DFT results

| compound | system | theory | remark | closest bonding distance of adsorbate I to surface Ni [Å] |
|---|---|---|---|---|
| HI on clean NiSi(010) (Pnma setting, b the shortest axis) | molecularly adsorbed at 0.89 per nm² | RPBE | the thin slab distorts; at best metastable, as a reacted form is lower in r2SCAN+rVV10 | 2.76 |